At the HSE06 level, CsVSSe2(100) surface (P-1) (10.9 Å film) shows a largest on-site spin moment of 1.427 μ_B. According to PBEsol, La3Co2Si2N3 (I4/mmm) has a single-crystal elastic constant C33 of 306.9 GPa, a single-crystal elastic constant C44 of 74.59 GPa, a Poisson's ratio (Hill) of 0.286, a longitudinal sound velocity v_l (polycrystalline) of 6.152 km/s, a polycrystalline shear wave velocity of 3.366 km/s and a θ_D from the mean sound velocity of 448.8 K. According to r2SCAN+D3(BJ)-ATM, Br substituting for Te (site 2 of 4) in InGa7Te4S4 (P3m1) (1 in 12) has a ΔE_sub of 0.3 eV. According to HSE06, substitutional gallium on the silicon site (Ga_Si) in KLaSiSe4 (P21) (1 in 4) has a ΔE_sub of 1.2 eV.